formula	case	method	remark	result
glassy Ga$_{2}$O$_{3}$	reaction Ga-O + H2S → Ga-SH + H-O of one molecule with one Ga-O bond, attack at Ga 4-fold coordinated by O, leaving O 2-fold coordinated by Ga with a 103° bond angle, one 1.79 Å bond chosen for low TS and product energies	r2SCAN+rVV10	a learned potential made the glass	zero-point energy correction to the pre-reaction complex energy (relative to the free gas and the empty glass) 0.07 eV
glassy HfAl$_{2}$O$_{5}$	reaction Al-O + H2 → Al-H + H-O of one molecule with one Al-O bond, for one 1.66 Å Al–O bond chosen for its low-energy transition state, attacked Al coordinated by 4 O, leaving O by 2 Al, Al–O–Al angle 139°	r2SCAN+rVV10	a learned potential made the glass; other bonds change too	zero-point energy correction to the pre-reaction complex energy (relative to the free gas and the empty glass) 0.17 eV
B/P co-doped amorphous silica (3 B and 2 P per 14 Si, Si$_{28}$B$_{6}$P$_{4}$O$_{75}$ supercell)	reaction Si-O + CH3OH → Si-OCH3 + H-O of one molecule with one Si-O bond, for one representative 1.6 Å Si–O bond, attacked Si coordinated by 4 O, leaving O by 2 Si, Si–O–Si angle 138°	r2SCAN+rVV10	the glass is a bond-switching model	zero-point energy correction to the pre-reaction complex energy (relative to the free gas and the empty glass) 0.12 eV; ΔZPE of reaction (vs. free molecule + bare glass) 0.08 eV
glassy GeSe$_{2}$	reaction Ge-Se + HF → Ge-F + H-Se of one molecule with one Ge-Se bond, for one representative 2.38 Å Ge–Se bond, attacked Ge coordinated by 4 Se, leaving Se by 2 Ge, Ge–Se–Ge angle 80°	r2SCAN+rVV10	a learned potential made the glass	zero-point energy correction to the pre-reaction complex energy (relative to the free gas and the empty glass) 0.04 eV; ZPE correction to the TS energy (relative to the gas-phase molecule and the empty glass) -0.06 eV; ΔZPE of reaction (vs. free molecule + bare glass) 0.01 eV
amorphous C$_{96}$H$_{54}$ (a-C:H, [H] = 36 at.%)	reaction C=C + NH3 → C(NH2)-CH of one molecule with one C=C bond, at one 1.35 Å bond picked as typical, with the attacked C bonded to 3 C, and the double bond's other C to 1 H and 2 C at angles of 120° and 124° to the bond	r2SCAN+rVV10	the glass is a bond-switching model	zero-point energy correction to the pre-reaction complex energy (relative to the free gas and the empty glass) 0.03 eV; ZPE correction to the TS energy (relative to the gas-phase molecule and the empty glass) 0.05 eV; ΔZPE of reaction (vs. free molecule + bare glass) 0.21 eV
glassy TeO$_{2}$	reaction Te-O + H2O → Te-OH + H-O of one molecule with one Te-O bond, for one 2.11 Å Te–O bond chosen for its low-energy transition state, attacked Te coordinated by 4 O, leaving O by 2 Te, Te–O–Te angle 125°	r2SCAN+rVV10	a learned potential made the glass	zero-point energy correction to the pre-reaction complex energy (relative to the free gas and the empty glass) 0.12 eV
hydrogenated amorphous silicon carbide (SiC:H) with 42% H (modelled as Si40C44H60)	reaction Si-CH3 + CH3OH → Si-OCH3 + CH4 of one molecule with one Si-CH3 bond, at one 1.85 Å bond picked for a low transition state, with the attacked Si bonded to 4 C, and the leaving C to 3 H and 1 Si at angles of 105°, 111° and 116° to the bond	r2SCAN+rVV10	the glass is a bond-switching model	zero-point energy correction to the pre-reaction complex energy (relative to the free gas and the empty glass) 0.09 eV; ZPE correction to the TS energy (relative to the gas-phase molecule and the empty glass) -0.08 eV; reaction zero-point correction ΔZPE (vs. free gas and empty glass, by-product outgassed) 0.00 eV
glassy ZnSnO$_{3}$	reaction Sn-O + NH3 → Sn-NH2 + H-O of one molecule with one Sn-O bond, for a representative 2.04 Å bond between the Sn under attack (bound to 6 O) and the leaving-group O (bound to 2 Sn and 1 Zn, at 127° and 128° to the bond)	r2SCAN+rVV10	a learned potential made the glass; other bonds change too; includes a lasting rearrangement of the glass	zero-point energy correction to the pre-reaction complex energy (relative to the free gas and the empty glass) 0.15 eV; ΔZPE of reaction (vs. free molecule + bare glass) 0.13 eV
glassy GeSe	reaction Ge-Se + CH3OH → Ge-OCH3 + H-Se of one molecule with one Ge-Se bond, at one 2.41 Å bond picked for a low transition state and for a low product, with the attacked Ge bonded to 1 Se and 3 Ge, and the leaving Se to 2 Ge at an angle of 113° to the bond	r2SCAN+rVV10	a learned potential made the glass	zero-point energy correction to the pre-reaction complex energy (relative to the free gas and the empty glass) 0.04 eV
amorphous As2Se3	reaction Se-Se + HCl → Se-Cl + H-Se of one molecule with one Se-Se bond, at one 2.35 Å bond picked as typical, with the attacked Se bonded to 1 Se and 1 As, and the leaving Se to 1 Se and 1 As at an angle of 103° to the bond	r2SCAN+rVV10	a learned potential made the glass	zero-point energy correction to the pre-reaction complex energy (relative to the free gas and the empty glass) 0.03 eV; ΔZPE of reaction (vs. free molecule + bare glass) 0.05 eV
glassy La$_{2}$Si$_{2}$O$_{7}$	reaction La-O + NH3 → La-NH2 + H-O of one molecule with one La-O bond, for cleavage of one typical La–O bond of length 2.64 Å, La center bound to 8 O, departing O bound to 1 Si and 3 La, angles at O of 94°, 98° and 113° to the bond	r2SCAN+rVV10	a learned potential made the glass	zero-point energy correction to the pre-reaction complex energy (relative to the free gas and the empty glass) 0.14 eV